Computed values

Compound, System, Functional, Remark, ⁵⁵Mn quadrupole coupling constant CQ [MHz]
α-gallium mononitride, "Mn-for-Ga substitution paired with a S-for-N substitution (MnGa–SN), charge +1, spin 2, about Cs symmetry, nucleus: Mn with 3 N at 1.90 to 1.97 Å and 1 S at 2.34 Å, part of the defect and with the most spin", PBEsol on HSE06 geometries, not checked against measurements, -36.4